First-principles data

We ran DFT-HSE06 on a substitutional Cd atom (Cd_Ge) in Ge (at the measured lattice, charge 0, spin 1, about C3v symmetry, nucleus: Ge with 3 Ge at 2.43 Å and 1 Cd at 2.51 Å, 4.17 Å from the atom with the most spin) (remark: probably depends on the cell's size; sensitive to the k-mesh) and found that its spin density integrated over the atom's Voronoi cell is 0.007 electrons, its site-projected net spin of s character (PAW sphere) is -0.002 electrons, its net p-electron spin within the atom's projector augmented-wave sphere is 0.001 electrons and its Nd↑ − Nd↓ in the atom's PAW sphere is 0.003 electrons.
We ran PBEsol on HSE06 geometries on substitutional Ga on the Zr site adjacent to substitutional Hf on the Zr site (Ga_Zr–Hf_Zr) in monoclinic ZrO2 (charge 0, spin 1/2, about C1 symmetry, nucleus: Zr with 7 O at 2.03 to 2.28 Å, 2.28 Å from the atom with the most spin) (remark: a lower, rearranged state exists) and found that its spin density integrated over the atom's Voronoi cell is -0.011 electrons.